Simulation summary

Crystal	System	Functional	Remark	Log10 of the net rate per site in s⁻¹, ignoring competing reactions (150 °C)	Log10 of the net rate per site in s⁻¹, ignoring competing reactions (250 °C)	Log10 of the net rate per site in s⁻¹, ignoring competing reactions (350 °C)	Log10 of the net rate per site in s⁻¹, ignoring competing reactions (450 °C)
amorphous HfO2 with 6.7 OH per nm², carrying the product of O-H* + MoO2Br2 → O-MoO2Br* + HBr	reaction MoO2Br* + H2 → MoHO2* + HBr, 1.19 nm² cell, gas at 10 Pa	transition-state theory on ωB97M-V//r²SCAN+rVV10	not checked against measurements; one patch of a glass that a learned potential made	-13.8	-10.7	-8.7	-7.2